Simulation summary

Mg5ZnO6 [P31m], (10-10) surface, 5.0 Å film
functional: PBE
ionization potential: 5.3 eV

Pb5S4Te [R-3m], (11-20) surface, 4.3 Å film
functional: PET-OMat-S (machine-learned potential)
surface energy: 0.2 J/m2